Simulation summary

crystal; space group; system; theory; remark; result
AlNaSe2; P-3m1, #164; -; PBEsol+D3(BJ); -; "elastic constant C13 21.15 GPa; elastic constant C33 94.76 GPa; elastic constant C44 28.75 GPa; Poisson's ratio (Hill average) 0.231; longitudinal speed of sound in a polycrystal 4.888 km/s; transverse speed of sound in a polycrystal 2.891 km/s"
ordered MgTe0.25Se0.25S2.5; P-1, #2; under an applied pressure of 2 GPa; DFT-PBEsol; -; density of states within about 0.4 eV of the Fermi level 0.207 states/eV per atom
TeO3; R-3c; -0.8% uniaxial strain along [0001]; SG4; -; computed smallest direct gap 1.428 eV
InKRbSb; P-6m2, #187; -; SevenNet-l3i5 (machine-learned potential); -; volume 40.3 Å³/atom
CoSmGe; P4/nmm, #129; using the SmCoSi cell parameters; PBEsol+SOC; -; magnetic moment 1.99 μB/atom
Ba2Pd2TeSeO12; C2; -; DFT-PBEsol; -; "lowest optical phonon at the zone centre (negative if imaginary) 51.78 cm⁻¹; mean electronic relative permittivity 5.011; long-wavelength refractive index (mean over directions) 2.239"
LaSeH; P-6m2, #187; using the LuSeH cell parameters; DFT-r2SCAN; -; "onset of strong absorption (10 per μm) 3.466 eV; reflectance at 589 nm 26.16 %; refractive index at 589 nm 3.094; extinction coefficient at 589 nm 0.000; refractive index at 193 nm 1.939; extinction coefficient at 193 nm 2.116"
Cu2LiMg3; P4/mmm, #123; -; r2SCAN+D3(BJ); doubtful: it includes the strain energy of another functional's geometry; formation energy -0.06 eV/atom